When In_Al at the (111) intrinsic stacking fault in Al (aluminum) (space group Fm-3m) (relative to its site in the bulk) is calculated with RPBE on rescaled r2SCAN geometries (VASP) (remark: not checked against measurements), the site energy at 1.2 Å from the fault center (hexagonal stacking) is -0.058 eV and the site energy at 3.5 Å from the fault center (cubic stacking) is -0.003 eV. When the reaction MoO2Cl2* → MoO2Cl* + Cl* on Mo(110) precovered with 6.2 O per nm² (1.12 nm² cell) is calculated with r2SCAN+rVV10//rev-vdW-DF2 (remark: the same calculation in rev-vdW-DF2 missed its lab check on clean surfaces' barriers; the layer rearranges into a higher form than its reference, and a lower one may exist; an adsorbed state may be short-lived; it may split as it lands; no saddle, and the path may rise further), the maximum energy along the proposed reaction path, relative to the adsorbed reactant is 0.03 eV. When the aqueous cleavage of the Si-O bond of Si(OH)3-OPO(OH)2 (a cluster model of phosphosilicate glass) by HF with H3O⁺ (3 further explicit waters, etchant at 1 mol/L, its parts already together, associative path) is calculated with DLPNO-CCSD(T)/CBS//B3LYP-D4 plus ωB97M-V/SMD solvation (remark: this method missed its lab check), the free energy of the product complex with respect to the isolated reactants at 25 °C is -30.1 kJ/mol. When the gas-phase reaction Cd(NH2)2 → Cd(NH2) + NH2 is calculated with a collision-limit estimate on CCSD(T)//PBE0-D3(BJ) (remark: not checked against measurements), the upper-bound log10 k(p→∞) at 200 °C, with k in s⁻¹ is -14.0, the upper-bound log10 k(p→∞) at 300 °C, with k in s⁻¹ is -8.4 and the upper-bound log10 k(p→∞) at 400 °C, with k in s⁻¹ is -4.6. We ran ωB97M-V//PBE0-D3(BJ) on the gas-phase reaction [SrI2]2 → 2 SrI2 (remark: not checked against measurements) and found that its Δ_dissH(298 K) is 211.2 kJ/mol, its ΔrG (298 K, 1 bar) is 158 kJ/mol, its ΔrG (500 K, 1 bar) is 119 kJ/mol and its ΔrG (700 K, 1 bar) is 81 kJ/mol. When a Zn atom (bonded to 4 O; to 3 O without the defect; 3.46 Å from the defect) at interstitial H (charge -1; as H on metal; nearest metals In at 1.9 Å, In at 1.9 Å, Zn at 3.5 Å, Zn at 3.5 Å and In at 3.6 Å) in a-In–Ga–Zn–O with cation ratio In:Ga:Zn = 4:2:3 is calculated with DFT-r2SCAN (remark: such values missed their lab check; a learned potential made the glass; usually not the lowest form at this charge; includes a lasting rearrangement of the glass; the sign means little, as η is near 1), the ⁶⁷Zn quadrupolar coupling constant C_Q is -32.4 MHz and the EFG asymmetry parameter η is 0.92. When a stack of MoSe2, WSe2 and WSe2 (bottom to top) in AbA CaC AcA stacking (sites lettered from the bottom, anions in capitals, strained to a common lattice) is calculated with DFT (LDA) (remark: not checked against measurements), the calculated Eg is 1.0 eV. When a Zn atom (with a share of the trapped electrons; neighbours O at 2.02, 2.03 and 2.22 Å; nearest metal Zn at 2.36 Å; 3.41 Å from the defect) at interstitial H (charge -1; as a hydroxyl; nearest metals Zn at 2.5 Å, Zn at 2.5 Å, Zn at 2.6 Å, Zn at 2.8 Å and Zn at 3.0 Å) in amorphous In-Ga-Zn oxide (In:Ga:Zn = 1:3:6) is calculated with LAK ΔSCF on r2SCAN geometries (remark: not checked against measurements; a learned potential made the glass; it may ionize in a larger cell; metals trap two of the electrons, and in HSE06 such forms are almost never as stable as charge +1; without the cell's charged background, about 0.2 eV higher per unit of positive charge), the Zn 2p core-level shift (CLS) from the mean Zn binding energy in the pristine film is -0.72 eV. We ran DD-r2SCAN on the Tiᵢ defect in β-silicon nitride (net spin 3 μB at charge +1 and 2 μB at charge 0) (remark: one charge is never the lowest (negative U); such values missed their lab check) and found that its vertical emission energy for radiative electron capture at charge state +1 is 0.50 eV, its E_opt (vertical), electron photoionization to the conduction band from charge 0 is 2.01 eV, its vertical emission energy for radiative hole capture at charge state 0 is 4.94 eV and its vertical hole photoionization energy of the defect in charge state +1 is 6.45 eV. When the V_O–S_O center in beta-gallium oxide (charge +2, on the O site with 4 Ga at 1.87 to 2.07 Å and the O site with 3 Ga at 1.84 to 1.94 Å, atom: Ga with 4 O at 1.84 to 2.16 Å and 1 S at 2.23 Å, 2.2 Å from the defect) is calculated with HSE06 ΔSCF on r2SCAN geometries (remark: such values missed their lab check, which had only other elements), the Ga 2p core-level shift relative to the same site in the perfect crystal is 0.95 eV and the Ga 2p core-level binding energy shift relative to the average over Ga sites in the perfect crystal is 0.91 eV. When a Zn atom (bonded to 4 O; to 3 O without the defect; 2.45 Å from the defect) at interstitial H (charge -1; as a hydroxyl; nearest metals Zn at 2.5 Å, In at 2.5 Å, In at 2.6 Å, Zn at 2.6 Å and In at 3.6 Å) in low-density amorphous structure of InGaZnO₄ at 5.24 grams per cubic centimetre is calculated with DFT-r2SCAN (remark: such values missed their lab check; a learned potential made the glass; metals trap two of the electrons, and in HSE06 such forms are almost never as stable as charge +1; includes a lasting rearrangement of the glass), the ⁶⁷Zn quadrupolar coupling constant C_Q is -12.4 MHz and the EFG asymmetry parameter η is 0.57. When the V_In defect in bixbyite indium oxide (space group Ia-3) (charge +1, spin 1, on the In site with 6 O at a mean 2.19 Å, about C1 symmetry, nucleus: O with 3 In at 2.07 to 2.13 Å, 2.98 Å from the atom with the most spin) is calculated with r2SCAN on HSE06 geometries (remark: a lower, rearranged state exists; the state is in doubt), the ¹⁷O nuclear quadrupole coupling e²Qq/h is 4.41 MHz and the Voronoi atomic spin population ρ is 0.091 electrons. We ran PBE0-D3(BJ)//ωB97X-D3(BJ) on the gas-phase reaction Al(CH3)3 + cyclo[OSiH2OSiH2OSiH2] → Al(OSiH2OSiH2OSiH2CH3)(CH3)2 (second reactant: a molecular model of a siloxane ring of three Si; surface modeled: silica) (remark: not checked against measurements; the new group bends back onto the metal, which a surface may not allow) and found that its H(products) − H(reactants) at 298 K is -124.8 kJ/mol. We ran CCSD(T)//ωB97X-D3(BJ) on the gas-phase dissociative ionization e⁻ + PH2Cl → PH2⁺ + Cl + 2 e⁻ (remark: not checked against measurements) and found that its thermochemical threshold at 0 K is 13.04 eV. When 3-hexyne adsorbed on a-HfO₂ (6.7 OH/nm²) (1.19 nm² cell) is calculated with HSE06-D3(BJ)//r2SCAN+rVV10 (remark: not checked against measurements; one patch of a glass that a learned potential made), the energy change on adsorption of the intact molecule (negative if bound) is -1.05 eV. We ran r2SCAN on PBEsol geometries on HfSi in amorphous form (melt-quenched) (remark: a learned potential made the glass) and found that its approximate fraction of the projected DOS at the Fermi energy on Hf atoms is 86 % and its approximate fraction of the projected DOS at the Fermi energy on Si atoms is 14 %. When the Oᵢ–Nᵢ center in diamond cubic silicon (charge +1, atom: N with 3 Si at 1.72 to 1.75 Å, part of the defect) is calculated with HSE06 ΔSCF on r2SCAN geometries (remark: such values missed their lab check; one k-point can split like atoms by about 0.3 eV), the N 1s BE shift referenced to the nitrogen-on-silicon defect with charge -1 is 0.57 eV. When gaseous GaCpMe2 (name: (cyclopentadienyl)dimethylgallium) is calculated with binary-encounter-Bethe (BEB) theory on Hartree-Fock orbitals with an ωB97M-V threshold (remark: not checked against measurements), the total electron impact ionisation cross-section at 70 eV is 20.0 Å², the total electron impact ionisation cross-section at 100 eV is 19.4 Å², the total electron impact ionisation cross-section at 200 eV is 15.4 Å², the total electron impact ionisation cross-section at 500 eV is 9.19 Å² and the total electron impact ionisation cross-section at 1000 eV is 5.65 Å². We ran transition-state theory on optB88-vdW//r2SCAN+rVV10 on the reaction Hf(OiPr)4 → C12H27HfO4* + H* (by C-H scission; Hf(OiPr)4 = tetraisopropoxohafnium) at a full inhibitor layer of acetylacetone (enol) (bound by Hacac → C5H7O2* + ½ H2; 2.7 per nm²) on clean (111) facet of Cu (1.48 nm² cell, gas at 10 Pa) (remark: not checked against measurements; an unconfirmed saddle; the inhibitors move aside, over an unknown barrier; with estimated vibrations) and found that its log k (base 10, k in s⁻¹) for the surface reaction from the adsorbed state at 250 °C is 3.3. We ran r2SCAN+rVV10 on RuCpEt(CO)2 adsorbed on Ru(0001), with a quarter layer of O in hcp hollows (2×2) (coverage 0.99 per nm², reacted: split into RuC7H5O2 (on Ru) and C2H5 (on Ru), 1 Ru-C bond opened) (remark: not checked against measurements; other products may be lower) and found that its reactive adsorption energy relative to the gas-phase molecule (negative = exothermic) is -3.54 eV. When Ru on Ga's site in zinc-blende GaAs (space group F-43m) is calculated with DFT-r2SCAN (remark: the spin is unsure), the unpaired-spin count for q = +1 is 0.0, the unpaired-spin count for q = 0 is 1 and the m_loc(Ru), q = 0, PAW-sphere projection is 0.57 μB. We ran DFT-HSE06 on wurtzite GaN with Ti on 18.8% of the cation sites and compensating vacancies on 6.25% of the cation sites (stress-free, one quasi-random Ga36Ti9N48 cell) (remark: this method missed its lab check) and found that its calculated Eg (counting any defect levels) is 3.0 eV. We ran optB88-vdW//rev-vdW-DF2 on a layer of adsorbed SiH₃ on the Si-terminated IrSi(011) slab (axes labelled so that b < a < c) (1.57 nm² cell) (remark: not checked against measurements) and found that its ΔEf per adsorbate at 2.5 nm^-2 vs. SiH₄(g) and H₂(g), mean is -1.27 eV, its ΔEf per adsorbate at 3.8 nm^-2 vs. SiH₄(g) and H₂(g), mean is -1.19 eV, its ΔEf per adsorbate at 5.1 nm^-2 vs. SiH₄(g) and H₂(g), mean is -1.14 eV, its ΔEf per adsorbate at 7.6 nm^-2 vs. SiH₄(g) and H₂(g), mean is -0.77 eV, its ΔEf per adsorbate at 8.9 nm^-2 vs. SiH₄(g) and H₂(g), mean is -0.59 eV and its ΔEf per adsorbate at 10.2 nm^-2 vs. SiH₄(g) and H₂(g), mean is -0.44 eV. We ran DFT-r2SCAN on the γ-line for a rigid shift of 1/6[11-2] on the (111) plane of Au (gold) (space group Fm-3m) (under 2% compressive biaxial strain in the plane) and found that its Burgers vector magnitude of the slip is 1.650 Å. We ran transition-state theory on ωB97M-V//r2SCAN+rVV10 on the reaction O-H* + HfCp(NMe2)3 → O-Hf(C5H5)(NMe2)2* + HNMe2 (HfCp(NMe2)3 = (cyclopentadienyl)tris(dimethylamido)hafnium) at a full inhibitor layer of acetic acid (bound by AcOH + OH* → C2H3O2* + H2O; 3.4 per nm²), less one molecule per cell, on amorphous SiO2 with 4.1 OH per nm² (1.45 nm² cell, gas at 10 Pa) (remark: not checked against measurements; from a constrained structure, not a true saddle; one patch of a glass that a learned potential made; the slab has a lower form; with estimated vibrations) and found that its activation energy of the reaction from the adsorbed state, from the local Arrhenius slope at 250 °C is 0.64 eV, its log k (base 10, k in s⁻¹) for the surface reaction from the adsorbed state at 250 °C is 4.0, its base-10 logarithm of the reverse rate coefficient in s⁻¹ at 250 °C is -0.7 and its decadic logarithm of the reaction probability per incident molecule at 250 °C is -6.3. When gaseous SO2Br (name: bromodioxosulfur) is calculated with ωB97X-D3(BJ), the S–O distance (center to ligand) is 1.433 Å, the S-Br internuclear distance is 2.269 Å, the Br-S-O bond angle is 108 deg and the O–S–O valence angle is 122 deg. We ran PBE0-D3(BJ) on the gas-phase reaction SiCl3(NiPr2) → SiCl3 + NiPr2 and found that its length of the Si-N bond to the dissociating ligand before dissociation is 1.680 Å, its total bond order to the leaving ligand (Wiberg-Mayer analysis) is 0.91, its relaxed force constant of the breaking bond is 492 N/m, its Σq_Bader over the atoms of the leaving ligand, reactant state is -0.72 e and its De to unrelaxed fragments is 417 kJ/mol. We ran transition-state theory on HSE06-D3(BJ)//r2SCAN+rVV10 on the reaction OH* + PhCOOH → C7H5O2* + H2O (PhCOOH = benzoic acid) on a-Al₂O₃ (7.2 OH/nm²) (1.11 nm² cell, gas at 10 Pa) (remark: r2SCAN+rVV10 missed its lab check on sticking probabilities; a lower path may exist; an unconfirmed saddle; includes a surface proton's move; one patch of a glass that a learned potential made; the slab has a lower form; with estimated vibrations) and found that its activation energy of the reaction from the adsorbed state, from the local Arrhenius slope at 250 °C is 0.47 eV and its log k (base 10, k in s⁻¹) for the surface reaction from the adsorbed state at 250 °C is 9.1. When a coherent epitaxial Zn layer on clean TaC(100) is calculated with RPBE (remark: the same calculation in r2SCAN+rVV10 missed its lab check on wetting; a layer relaxed to another structure in this method), the energy cost per atom of growing monolayer 2 from strain-free bulk metal is -0.03 eV and the energy cost per atom of growing monolayer 3 from strain-free bulk metal is 0.00 eV. When the gas-phase abstraction Ru(cymene)(tmm) + H → Ru(cyclo[C(CH(CH3)2)CHCHC(CH2)CHCH])(tmm) + H2 (cymene: p-cymene, tmm: trimethylenemethane) is calculated with transition-state theory with Eckart tunneling on ωB97M-V//ωB97X-D3(BJ) (remark: not checked against measurements), the base-10 logarithm of the limiting high-pressure rate constant k∞ in cm³ molecule⁻¹ s⁻¹ at 100 °C is -14.8, the base-10 logarithm of the limiting high-pressure rate constant k∞ in cm³ molecule⁻¹ s⁻¹ at 200 °C is -14.1, the base-10 logarithm of the limiting high-pressure rate constant k∞ in cm³ molecule⁻¹ s⁻¹ at 300 °C is -13.6 and the base-10 logarithm of the limiting high-pressure rate constant k∞ in cm³ molecule⁻¹ s⁻¹ at 400 °C is -13.2. When the gas-phase electron-impact dissociative ionization e + InF₂(NH₂) → InF(NH₂)⁺ + F + 2e is calculated with B2GP-PLYP-D3(BJ)//ωB97X-D3(BJ) (remark: not checked against measurements), the thermochemical threshold at 0 K is 12.34 eV. When the first intermediate in the wet etching of silicon nitride by HF₂⁻(aq), modeled as Si-N bond breaking in the SiF₃-NHSiH₃ cluster (no further explicit waters, etchant at 1 mol/L, associative path; at this point: adduct) is calculated with ωB97M-V/SMD//B3LYP-D4, the Wiberg index of the scissile Si–N bond to the leaving group is 0.79, the IAO net charge q(Si) of the central atom is 2.00 e and the IAO partial charge of the leaving nitrogen atom is -1.20 e.